Simulation summary

As3 B1 In3 Sb1 (space group Amm2, orthorhombic) was studied in DFT (LDA), where its lowest optical phonon at the zone centre (negative if imaginary) equals 34.60 cm⁻¹.
ordered Sc0.5Ga0.5N (space group Pmc2_1, orthorhombic) was studied in DFT (r2SCAN), where its calculated band gap equals 2.90 eV.
Within DFT (r2SCAN), Mo1 Pt4 (space group I4/m, tetragonal) (under biaxial strain of +0.5% in the (001) plane) is found to have a density of states within about 0.2 eV of the Fermi level of 0.875 states/eV per atom, an energy relative to the unstrained cell of 0.869 meV/atom and a mean in-plane stress, positive in tension of 1.823 GPa.
Within DFT-PBEsol, CdSb2 (space group P43212) is found to have a bulk modulus of 38 GPa.
Al1 B1 Ga1 P3 (space group P3m1, trigonal) was studied in PET-MAD-S 1.6 (machine-learned potential) (remark: without LO-TO splitting), where its highest zone-center phonon frequency equals 708 cm-1.
W2TaMo3 (space group Cmm2) was studied in DFT (LDA), where its density of states within about 0.2 eV of the Fermi level equals 0.479 states/eV per atom.
B3 Ga5 P8 (space group R3m, rhombohedral) was studied in DFT-PBEsol, where its elastic constant C13 equals 49.49 GPa, its elastic constant C33 equals 249.8 GPa, its elastic constant C44 equals 61.84 GPa, its Poisson's ratio (Hill average) equals 0.228, its Vickers hardness (empirical estimate) equals 10.30 GPa and its longitudinal speed of sound in a polycrystal equals 7.058 km/s.
Within hybrid DFT (HSE06), Pb3Si11 (space group I-4m2) is found to have a density of states within about 0.4 eV of the Fermi level of 0.057 states/eV per atom.
D022-MgAl3 (space group I4/mmm, tetragonal) was studied in DFT-PBEsol (remark: without LO-TO splitting), where its highest zone-center phonon frequency equals 304 cm-1.
Within DFT (LDA), Al3 Pd1 Si2 Zr3 (space group P-62m, hexagonal) is found to have a formation energy of -0.81 eV/atom.
BaPdF6 (barium hexafluoropalladate(IV)) (space group Fm-3m, cubic) was studied in DFT-PBEsol, where its Poisson's ratio (Hill average) equals 0.351.
ordered MgS0.5Se0.5 (space group R-3m, rhombohedral) (under biaxial strain of -1% in the (0001) plane) was studied in DFT-PBEsol, where its volume equals 18.5 Å³/atom.
Within DFT-PBEsol, Ge1 La1 Pd2 Si1 (space group I4mm, tetragonal) (at the lattice parameters of LaCu2GeSi) (remark: without LO-TO splitting) is found to have a highest zone-center phonon frequency of 379 cm-1.
Within DFT-PBEsol, Hf1 N4 Nb1 Zr2 (space group Pmmm, orthorhombic) is found to have a formation energy of -1.73 eV/atom.
Within PET-OMAD-S (machine-learned potential), CaAlAs (space group I4/mmm) (remark: doubtful: the cell is unstable against strain in DFT) is found to have a shear modulus (Hill average) of 34.96 GPa, a Young's modulus (Hill average) of 86.54 GPa, an elastic constant C11 of 111.0 GPa, an elastic constant C12 of 50.36 GPa, an elastic constant C13 of 16.04 GPa and an elastic constant C33 of 111.2 GPa.
Within PET-OMat-S (machine-learned potential), Be2 Ge2 P3 Sb1 (space group C2, monoclinic) is found to have a formation energy of -0.17 eV/atom.